First-principles data

RPBE//rev-vdW-DF2 predicts that NiCp2 adsorbed on Ni/Si-terminated NiSi(111) precovered with 1.3 (Cp) per nm² (1.54 nm² cell) (remark: the same calculation in rev-vdW-DF2 missed its lab check on clean surfaces) has an adsorption energy (negative if bound) of -0.31 eV and a change in adsorption energy from the clean surface (positive if weaker) of 0.36 eV. r2SCAN predicts that amorphous InGaZnO₄ containing an F_i defect (charge -1, as a fluoride ion, with F bonded to Ga at 1.99 Å, Zn at 2.32 Å) (remark: a learned potential made the glass) has a highest harmonic wavenumber of the defect's atoms, with the host held of 343 cm-1 and a Bader charge of that F of -0.82 e. r²SCAN-D4/SMD//B3LYP-D4 gives the reaction of H₂O with Zr(OH)₃(NH₂) in water to give NH₃ and Zr(OH)₄ (undissociated molecules at 1 mol/L in pure water, no explicit solvent) (remark: checked against only a few measurements) a Gibbs energy of reaction at 25 °C of -62.1 kJ/mol. RPBE on r²SCAN geometries gives substitutional silicon on the carbon site in cubic C1 Ti1 (No. 225) (rich limits set by the pure elements or spontaneous vacancies, ignoring other compounds) (remark: not checked against measurements) a solution energy (Ti-rich, Si from bulk Si) of 2.68 eV and a solution energy (C-rich, Si from bulk Si) of 3.18 eV.